Calculated properties

When Cd₂Mg₂S₃Se(010) surface (space group Cm) (thickness t = 10.3 Å) is calculated with r²SCAN, the surface energy per unit area is 0.5 J/m^2. When Y₂CF₂(112̄0) surface (space group P3̄m1) (thickness t = 5.4 Å) is calculated with r²SCAN, the electron affinity χ is 2.2 eV. When a neutral Ba-on-In antisite (site 2 of 3) in Ba2AgZn3In4 (space group P-4m2) (30-atom cell) is calculated with r²SCAN+D4, the average DOS within approximately ±0.4 eV of the Fermi level is 0.509 states/eV per atom. We ran HISS+SOC on Al₂GaSb₃(010) surface (space group Cc) (thickness t = 13.0 Å) and found that its electron affinity χ is 4.0 eV.